First-principles data

compound & method & remark & DH_298 (bond dissociation enthalpy) [kJ mol⁻¹] \\
\hline
the gas-phase reaction In(OH) → In + OH & ωB97M(2)//PBE0-D3(BJ) & not checked against measurements; spin-orbit coupling is treated only roughly & 396.4 \\